DFT results

[r2SCAN meta-GGA] ZrPdSi (space group P-62m): energy of formation = -1.00 eV per atom